aeschynite-type YCrWO6 by r2SCAN+U → electrons per atom (filled shells, Y 4d) 1.1, band centre from the valence band top (filled shells, Y 4d) -3.78 eV, electrons per atom (filled shells, Cr 3d) 4.0, band centre from the valence band top (filled shells, Cr 3d) -2.11 eV, electrons per atom (filled shells, W 5d) 3.0, band centre from the valence band top (filled shells, W 5d) -5.17 eV